Simulation summary

When Hg2At3Br (Cm) is calculated with r2SCAN+D3(BJ), the mean At NN distance is 2.745 Å and the mean Br NN distance is 2.520 Å.